Calculated properties

Compound  Symmetry  Case  Functional  Remark  Surface energy [J/m²]  lab value
LaRu2P2  I4/mmm  (101) surface, 7.5 Å film  PET-MAD-S 1.6 (machine-learned potential)  -  1.64  -
wurtzite CdTe  P63mc  (10-10) surface, 8.1 Å film  MACE-MPA-0+D3(BJ) (machine-learned potential)  -  0.29  -
Ni1 Si1(010) surface  Pmmn  8.1 Å slab  LDA  doubtful: it includes the strain energy of another functional's geometry  2.00  -
Ta2WMo2  C2/m  (100) surface, 19.6 Å film  PET-MAD-S 1.6 (machine-learned potential)  -  3.01  -
Cd3Hg2S4Se  R3m  (11-20) surface, 8.5 Å film  Stillinger-Weber (force field)  -  0.78  -
Ta2 Zr1(100) surface  I4/mmm  8.4 Å slab  LDA  doubtful: it includes the strain energy of another functional's geometry  2.36  -
C40 NbSi2  P6222  (0001) surface, 4.4 Å film  PBE  doubtful: it includes the strain energy of another functional's geometry  2.20  -
Sr2HfTiO6  I4/m  (100) surface, 8.4 Å film  PBEsol  -  1.22  -
Al1 As4 B1 Ga2(11-20) surface  P3m1  3.8 Å slab  PBEsol  -  0.46  -
Cs1 Cu1 O1(100) surface  Cmcm  8.9 Å slab  PET-OMat-S (machine-learned potential)  -  0.21  -
B2 RuSi(110) surface  -  6.2 Å slab  PBEsol  -  2.00  -
Si1 Ti1(010) surface  Cmmm  6.3 Å slab  WC  doubtful: it includes the strain energy of another functional's geometry  1.34  -
FeAsS  P21/c  (001) surface, 10.5 Å film  PBEsol  doubtful  1.34  -
HT-clinoenstatite MgSiO₃(001) surface  -  7.4 Å slab  r2SCAN  -  1.42  -
ordered Al₀.₅Ga₀.₅N(100) surface  P-4m2  11.0 Å slab  PBEsol  -  2.18  -
Ga4 Pt1(110) surface  Ccce  5.0 Å slab  PBEsol  -  0.73  -
C1 Nb1(10-10) surface  P6₃/mmc  16.2 Å slab  PET-MAD-S 1.6 (machine-learned potential)  -  2.80  C1 Nb1 (Fm-3m): mean surface energy 2.35 J/m²
Pt2 Sn3(0001) surface  P6₃/mmc  13.0 Å slab  PET-OMat-S (machine-learned potential)  -  0.68  -
C2 Si1 Ti1(10-10) surface  P6₃mc  13.8 Å slab  AM05  doubtful: it includes the strain energy of another functional's geometry  1.75  -
La1 Pd2 Sb2(100) surface  P4/nmm  9.2 Å slab  LDA  -  0.96  -
Pb3Si5  R3m  (11-20) surface, 6.4 Å film  PBE  -  0.38  -
ordered Hf₀.₅Ti₀.₅Si(010) surface  Pmc2₁  15.3 Å slab  PBEsol  -  2.64  -
Ca1 Cu1 P1(11-20) surface  P6₃/mmc  6.0 Å slab  r2SCAN  -  1.27  -
NaSnN  P63mc  (11-20) surface, 8.3 Å film  LDA  doubtful: it includes the strain energy of another functional's geometry  0.96  -